Relaxed structures from a DFT study of ZnCl2 adsorbed on Ru(0001) precovered with 15.7 Zn per nm²

They can include metastable forms and reference structures, such as a clean host or a free molecule. Learned potentials proposed many of the starting structures, and made any amorphous part.

A slab (Cl2Ru64Zn17), relaxed in rev-vdW-DF2 with the first 32 atoms held:
83
Lattice="10.8425 0 0 -5.4212 9.3898 0 0 0 25" pbc="T T F"
Ru 0 1.565 6
Ru 2.711 1.565 6
Ru 5.421 1.565 6
Ru 8.132 1.565 6
Ru -1.355 3.912 6
Ru 1.355 3.912 6
Ru 4.066 3.912 6
Ru 6.777 3.912 6
Ru -2.711 6.26 6
Ru 0 6.26 6
Ru 2.711 6.26 6
Ru 5.421 6.26 6
Ru -4.066 8.607 6
Ru -1.355 8.607 6
Ru 1.355 8.607 6
Ru 4.066 8.607 6
Ru 1.355 0.783 8.138
Ru 4.066 0.783 8.138
Ru 6.777 0.783 8.138
Ru 9.487 0.783 8.138
Ru 0 3.13 8.138
Ru 2.711 3.13 8.138
Ru 5.421 3.13 8.138
Ru 8.132 3.13 8.138
Ru -1.355 5.477 8.138
Ru 1.355 5.477 8.138
Ru 4.066 5.477 8.138
Ru 6.777 5.477 8.138
Ru -2.711 7.825 8.138
Ru 0 7.825 8.138
Ru 2.711 7.825 8.138
Ru 5.421 7.825 8.138
Ru 4.077 3.908 10.25
Ru 6.781 3.908 10.25
Ru 0.008 1.561 10.259
Ru 2.717 1.559 10.257
Ru 5.428 1.562 10.251
Ru 8.139 1.558 10.258
Ru -1.35 3.912 10.255
Ru 1.364 3.912 10.256
Ru -2.702 6.256 10.259
Ru 0.007 6.255 10.267
Ru 2.717 6.257 10.259
Ru 5.429 6.258 10.262
Ru -4.056 8.601 10.262
Ru -1.346 8.601 10.261
Ru 1.361 8.601 10.261
Ru 4.072 8.602 10.261
Ru 4.074 0.785 12.343
Ru 6.778 0.784 12.343
Ru 0.006 3.122 12.327
Ru 2.724 3.121 12.343
Ru 8.129 3.121 12.342
Ru 4.081 5.47 12.344
Ru 6.772 5.469 12.344
Ru 1.357 0.787 12.366
Ru 9.498 0.787 12.366
Ru 5.426 3.126 12.354
Ru -1.344 5.469 12.387
Ru 1.356 5.47 12.387
Ru -2.708 7.827 12.351
Ru 0.006 7.817 12.376
Ru 2.721 7.826 12.352
Ru 5.427 7.821 12.356
Zn 8.108 1.548 14.547
Zn -1.408 3.855 14.496
Zn 1.415 3.857 14.497
Zn 6.763 3.911 14.549
Zn -2.757 6.269 14.518
Zn 2.761 6.268 14.519
Zn -1.367 8.634 14.535
Zn 1.371 8.634 14.534
Zn 2.739 1.548 14.55
Zn 0.004 1.557 14.577
Zn 5.423 1.564 14.551
Zn 4.083 3.911 14.55
Zn 0.003 6.277 14.603
Zn 5.424 6.26 14.555
Zn -4.066 8.605 14.559
Zn 4.073 8.604 14.558
Zn 0.001 3.333 16.647
Cl -0.002 5.717 16.968
Cl -0.005 2.079 18.385

A slab (Cl2Ru64Zn17), relaxed in rev-vdW-DF2 with the first 32 atoms held:
83
Lattice="10.8425 0 0 -5.4212 9.3898 0 0 0 25" pbc="T T F"
Ru 0 1.565 6
Ru 2.711 1.565 6
Ru 5.421 1.565 6
Ru 8.132 1.565 6
Ru -1.355 3.912 6
Ru 1.355 3.912 6
Ru 4.066 3.912 6
Ru 6.777 3.912 6
Ru -2.711 6.26 6
Ru 0 6.26 6
Ru 2.711 6.26 6
Ru 5.421 6.26 6
Ru -4.066 8.607 6
Ru -1.355 8.607 6
Ru 1.355 8.607 6
Ru 4.066 8.607 6
Ru 1.355 0.783 8.138
Ru 4.066 0.783 8.138
Ru 6.777 0.783 8.138
Ru 9.487 0.783 8.138
Ru 0 3.13 8.138
Ru 2.711 3.13 8.138
Ru 5.421 3.13 8.138
Ru 8.132 3.13 8.138
Ru -1.355 5.477 8.138
Ru 1.355 5.477 8.138
Ru 4.066 5.477 8.138
Ru 6.777 5.477 8.138
Ru -2.711 7.825 8.138
Ru 0 7.825 8.138
Ru 2.711 7.825 8.138
Ru 5.421 7.825 8.138
Ru -1.348 3.907 10.246
Ru 6.784 3.909 10.246
Ru -2.705 6.256 10.246
Ru 0.007 1.56 10.252
Ru 2.72 1.561 10.274
Ru 5.429 1.561 10.259
Ru 8.137 1.561 10.262
Ru 1.363 3.911 10.261
Ru 4.074 3.908 10.258
Ru 0.009 6.257 10.266
Ru 2.718 6.257 10.265
Ru 5.427 6.256 10.262
Ru -4.058 8.604 10.251
Ru -1.345 8.602 10.262
Ru 1.364 8.603 10.264
Ru 4.068 8.601 10.264
Ru -0.004 3.124 12.336
Ru 5.437 3.133 12.332
Ru 8.139 3.142 12.34
Ru -1.365 5.465 12.336
Ru 6.794 5.469 12.341
Ru -2.713 7.813 12.335
Ru 1.362 0.78 12.352
Ru 4.069 0.781 12.355
Ru 6.784 0.779 12.379
Ru 9.499 0.773 12.357
Ru 2.717 3.122 12.354
Ru 1.361 5.469 12.373
Ru 4.073 5.475 12.38
Ru 0.004 7.826 12.372
Ru 2.721 7.825 12.372
Ru 5.427 7.831 12.357
Zn 0.019 1.583 14.543
Zn 5.402 1.611 14.524
Zn 8.162 1.609 14.512
Zn -1.357 3.917 14.549
Zn 1.323 3.86 14.527
Zn 4.098 3.87 14.525
Zn 6.787 3.917 14.55
Zn -0.051 6.229 14.511
Zn 5.477 6.261 14.514
Zn -4.038 8.609 14.544
Zn -1.415 8.6 14.526
Zn 2.71 1.562 14.563
Zn 2.714 6.194 14.551
Zn -2.706 6.252 14.551
Zn 1.301 8.637 14.553
Zn 4.149 8.651 14.551
Zn 3.056 8.014 16.619
Cl 2.896 5.785 17.131
Cl 1.05 9.009 17.122

A slab (Cl2Ru64Zn17), relaxed in rev-vdW-DF2 with the first 32 atoms held:
83
Lattice="10.8425 0 0 -5.4212 9.3898 0 0 0 25" pbc="T T F"
Ru 0 1.565 6
Ru 2.711 1.565 6
Ru 5.421 1.565 6
Ru 8.132 1.565 6
Ru -1.355 3.912 6
Ru 1.355 3.912 6
Ru 4.066 3.912 6
Ru 6.777 3.912 6
Ru -2.711 6.26 6
Ru 0 6.26 6
Ru 2.711 6.26 6
Ru 5.421 6.26 6
Ru -4.066 8.607 6
Ru -1.355 8.607 6
Ru 1.355 8.607 6
Ru 4.066 8.607 6
Ru 1.355 0.783 8.138
Ru 4.066 0.783 8.138
Ru 6.777 0.783 8.138
Ru 9.487 0.783 8.138
Ru 0 3.13 8.138
Ru 2.711 3.13 8.138
Ru 5.421 3.13 8.138
Ru 8.132 3.13 8.138
Ru -1.355 5.477 8.138
Ru 1.355 5.477 8.138
Ru 4.066 5.477 8.138
Ru 6.777 5.477 8.138
Ru -2.711 7.825 8.138
Ru 0 7.825 8.138
Ru 2.711 7.825 8.138
Ru 5.421 7.825 8.138
Ru -1.342 3.911 10.246
Ru 4.068 3.911 10.246
Ru 6.784 3.91 10.249
Ru 0.008 1.56 10.261
Ru 2.719 1.559 10.262
Ru 5.43 1.56 10.262
Ru 8.137 1.561 10.262
Ru 1.363 3.909 10.265
Ru -2.705 6.254 10.255
Ru 0.006 6.258 10.265
Ru 2.719 6.258 10.265
Ru 5.431 6.254 10.256
Ru -4.058 8.604 10.253
Ru -1.345 8.602 10.263
Ru 1.363 8.602 10.258
Ru 4.07 8.602 10.262
Ru 5.431 3.141 12.337
Ru 8.134 3.141 12.336
Ru -1.356 5.47 12.345
Ru 4.079 5.469 12.345
Ru -2.716 7.815 12.343
Ru 5.437 7.816 12.343
Ru 1.361 0.775 12.352
Ru 4.071 0.782 12.359
Ru 6.783 0.776 12.372
Ru 9.495 0.781 12.358
Ru 0.006 3.127 12.354
Ru 2.718 3.127 12.353
Ru 1.361 5.468 12.352
Ru 6.781 5.466 12.366
Ru 0.011 7.824 12.382
Ru 2.712 7.825 12.382
Zn 5.381 1.613 14.5
Zn 8.178 1.615 14.499
Zn -1.335 3.925 14.539
Zn 4.05 3.925 14.542
Zn -0.017 6.224 14.532
Zn 2.732 6.225 14.532
Zn -1.401 8.595 14.523
Zn 4.117 8.594 14.524
Zn 0.02 1.563 14.553
Zn 2.696 1.564 14.554
Zn 1.359 3.904 14.556
Zn 6.779 3.89 14.569
Zn -2.711 6.255 14.554
Zn 5.425 6.255 14.556
Zn -4.064 8.597 14.553
Zn 1.359 8.574 14.599
Zn 6.781 2.067 16.665
Cl 1.358 9.057 16.963
Cl 6.785 3.302 18.417

A slab (Cl2Ru64Zn17), relaxed in rev-vdW-DF2 with the first 32 atoms held:
83
Lattice="10.8425 0 0 -5.4212 9.3898 0 0 0 25" pbc="T T F"
Ru 0 1.565 6
Ru 2.711 1.565 6
Ru 5.421 1.565 6
Ru 8.132 1.565 6
Ru -1.355 3.912 6
Ru 1.355 3.912 6
Ru 4.066 3.912 6
Ru 6.777 3.912 6
Ru -2.711 6.26 6
Ru 0 6.26 6
Ru 2.711 6.26 6
Ru 5.421 6.26 6
Ru -4.066 8.607 6
Ru -1.355 8.607 6
Ru 1.355 8.607 6
Ru 4.066 8.607 6
Ru 1.355 0.783 8.138
Ru 4.066 0.783 8.138
Ru 6.777 0.783 8.138
Ru 9.487 0.783 8.138
Ru 0 3.13 8.138
Ru 2.711 3.13 8.138
Ru 5.421 3.13 8.138
Ru 8.132 3.13 8.138
Ru -1.355 5.477 8.138
Ru 1.355 5.477 8.138
Ru 4.066 5.477 8.138
Ru 6.777 5.477 8.138
Ru -2.711 7.825 8.138
Ru 0 7.825 8.138
Ru 2.711 7.825 8.138
Ru 5.421 7.825 8.138
Ru 5.427 6.259 10.25
Ru 0.009 1.563 10.257
Ru 2.721 1.56 10.261
Ru 5.429 1.562 10.267
Ru 8.136 1.557 10.256
Ru -1.347 3.908 10.259
Ru 1.366 3.907 10.262
Ru 4.073 3.906 10.259
Ru 6.779 3.908 10.256
Ru -2.701 6.257 10.258
Ru 0.008 6.257 10.261
Ru 2.716 6.254 10.262
Ru -4.06 8.603 10.251
Ru -1.347 8.606 10.261
Ru 1.361 8.603 10.259
Ru 4.075 8.6 10.25
Ru 1.357 0.774 12.343
Ru 9.502 0.776 12.343
Ru 8.142 3.128 12.326
Ru 4.072 5.485 12.344
Ru 6.784 5.484 12.342
Ru -2.711 7.822 12.343
Ru 2.725 7.816 12.344
Ru 4.075 0.781 12.376
Ru 6.783 0.786 12.387
Ru -0.003 3.126 12.366
Ru 2.71 3.126 12.351
Ru 5.434 3.124 12.388
Ru -1.354 5.466 12.366
Ru 1.362 5.474 12.356
Ru 0.004 7.815 12.351
Ru 5.427 7.822 12.354
Zn 8.209 1.541 14.496
Zn 2.681 1.562 14.535
Zn 4.035 3.949 14.517
Zn 6.8 3.986 14.496
Zn -2.708 6.288 14.549
Zn 5.415 6.272 14.548
Zn -1.371 8.58 14.534
Zn 1.374 8.559 14.519
Zn 0.028 1.549 14.551
Zn 5.408 1.553 14.601
Zn -1.347 3.914 14.575
Zn 1.357 3.913 14.559
Zn 0.006 6.256 14.558
Zn 2.711 6.258 14.555
Zn -4.064 8.606 14.551
Zn 4.076 8.593 14.55
Zn 7.945 3.015 16.652
Cl 5.868 1.838 16.965
Cl -1.809 3.632 18.392

A slab (Cl2Ru64Zn17), relaxed in rev-vdW-DF2 with the first 32 atoms held:
83
Lattice="10.8425 0 0 -5.4212 9.3898 0 0 0 25" pbc="T T F"
Ru 0 1.565 6
Ru 2.711 1.565 6
Ru 5.421 1.565 6
Ru 8.132 1.565 6
Ru -1.355 3.912 6
Ru 1.355 3.912 6
Ru 4.066 3.912 6
Ru 6.777 3.912 6
Ru -2.711 6.26 6
Ru 0 6.26 6
Ru 2.711 6.26 6
Ru 5.421 6.26 6
Ru -4.066 8.607 6
Ru -1.355 8.607 6
Ru 1.355 8.607 6
Ru 4.066 8.607 6
Ru 1.355 0.783 8.138
Ru 4.066 0.783 8.138
Ru 6.777 0.783 8.138
Ru 9.487 0.783 8.138
Ru 0 3.13 8.138
Ru 2.711 3.13 8.138
Ru 5.421 3.13 8.138
Ru 8.132 3.13 8.138
Ru -1.355 5.477 8.138
Ru 1.355 5.477 8.138
Ru 4.066 5.477 8.138
Ru 6.777 5.477 8.138
Ru -2.711 7.825 8.138
Ru 0 7.825 8.138
Ru 2.711 7.825 8.138
Ru 5.421 7.825 8.138
Ru 4.073 3.907 10.24
Ru 0.007 1.563 10.264
Ru 2.717 1.562 10.251
Ru 5.428 1.562 10.251
Ru 8.141 1.563 10.264
Ru -1.349 3.91 10.259
Ru 1.362 3.911 10.258
Ru 6.783 3.911 10.258
Ru -2.704 6.255 10.269
Ru 0.007 6.255 10.268
Ru 2.714 6.257 10.256
Ru 5.432 6.256 10.258
Ru -4.056 8.602 10.254
Ru -1.347 8.601 10.268
Ru 1.36 8.602 10.254
Ru 4.074 8.602 10.269
Ru 1.359 0.791 12.344
Ru 6.784 0.791 12.345
Ru 0.01 3.117 12.345
Ru 2.727 3.127 12.335
Ru 5.415 3.126 12.337
Ru 8.132 3.116 12.345
Ru 4.07 5.463 12.327
Ru 2.722 7.823 12.35
Ru 4.071 0.781 12.359
Ru 9.493 0.78 12.355
Ru -1.35 5.48 12.391
Ru 1.367 5.472 12.375
Ru 6.776 5.472 12.375
Ru -2.701 7.825 12.371
Ru 0.004 7.825 12.37
Ru 5.422 7.824 12.352
Zn 2.706 1.591 14.542
Zn 5.43 1.592 14.541
Zn -1.354 3.846 14.513
Zn 1.386 3.857 14.521
Zn 4.068 3.913 14.547
Zn 6.751 3.859 14.522
Zn 2.762 6.261 14.522
Zn 5.373 6.26 14.521
Zn -4.093 8.654 14.513
Zn -1.35 8.703 14.544
Zn 1.389 8.652 14.513
Zn -0.001 1.561 14.561
Zn 8.139 1.561 14.56
Zn -2.748 6.229 14.553
Zn 0.047 6.226 14.553
Zn 4.069 8.614 14.562
Zn -1.339 7.533 16.654
Cl -3.206 6.233 17.08
Cl 0.483 6.186 17.093
